Crystal; Symmetry; System; Functional; Remark; Result
Al3N2As; P3m1; neutral Al vacancy (site 6 of 6), vs. pure elements, 36 atoms/cell; PET-MAD-S 1.6 (machine-learned potential); -; formation energy 2.06 eV
Lu2SnCl2; P-3m1; -; optB88-vdW; -; formation energy -1.58 eV/atom
Ti6Pt7Al16; Fm-3m; substitutional Ga on the Al site (13-fold site), site fraction 1/16; rVV10; -; density of states within about 0.4 eV of the Fermi level 0.338 states/eV per atom
AuCu; Pm-3m; (110) face, 4.3 Å thick film; PBEsol; doubtful; density of states within about 0.2 eV of the Fermi level 0.371 states/eV per atom